Ru3Si (Fm-3m)
functional: DFT-PBE
volume: 13.6 Å³ per atom

MoTi2N3 (#164)
functional: WC
density of states within about 0.2 eV of the Fermi level: 0.506 states/eV per atom

Cs2ClBr (#123)
functional: DFT-r2SCAN
calculated band gap: 5.42 eV

TiZrSr2O6 (#87), ε_biax = +1.5% in the (100) plane, all other strains zero
functional: DFT-PBEsol
calculated smallest direct gap: 2.586 eV

AlB5N3P3 (#8), (001) plane strained biaxially by -0.8%
functional: PBE+D3(BJ)
volume: 11.7 Å³ per atom

C49-TiSi2, +2% axial strain in the [010] direction
functional: DFT-PBE
density of states within about 0.2 eV of the Fermi level: 0.271 states/eV per atom
energy relative to the unstrained cell: 2.758 meV/atom
uniaxial stress, positive in tension: 3.263 GPa

TiZrN2 (#10), +1.2% axial strain in the [001] direction
functional: DFT-r2SCAN
density of states within about 0.4 eV of the Fermi level: 0.381 states/eV per atom
energy relative to the unstrained cell: 1.819 meV/atom
uniaxial stress, positive in tension: 4.539 GPa

Mo3CrS4Se4 (P3m1), +1.6% uniaxial strain along [11-20]
functional: rVV10
lattice constant a: 3.262 Å
lattice constant c: 25.32 Å
density: 5.525 g/cm³
mean distance to the nearest neighbour: 2.461 Å
shortest distance from Mo to its first shell of neighbours: 2.432 Å
longest distance from Mo to its first shell of neighbours: 2.566 Å

Ga3InAs2Sb2 (#35)
functional: DFT-PBE
remark: doubtful
elastic Debye temperature: 248.2 K

CuPt5Mn6 (#47), (010) plane strained biaxially by -0.8%
functional: DFT-PBE
net moment: 2.12 μB per atom

PtPdTe2 (#160)
functional: optB88-vdW
volume: 24.2 Å³ per atom

Mg2ZnO3 (Immm), -1.6% biaxial strain in the (010) plane
functional: PET-OMAD-S (machine-learned potential)
volume: 9.3 Å³ per atom

Li2TaSbO6 (R3), -1.2% biaxial strain in the (11-20) plane
functional: RPBE
remark: doubtful
mean electron mass: 0.73 electron masses

TiZrPb2O6 (#99), ε_biax = +2.4% in the (110) plane, all other strains zero
functional: PET-MAD-S 1.6 (machine-learned potential)
energy relative to the unstrained cell: 11.42 meV/atom
mean in-plane stress, positive in tension: 5.229 GPa

HfCrCuSe4 (#10), +2% axial strain in the [001] direction
functional: PET-OMat-S (machine-learned potential)
energy relative to the unstrained cell: 1.373 meV/atom
uniaxial stress, positive in tension: 1.049 GPa

MoMnGe2 (#4)
functional: DFT-PBE
density of states within about 0.2 eV of the Fermi level: 0.590 states/eV per atom
spin polarisation near the Fermi level: 1.20 %
largest spin moment on one atom: 2.511 μB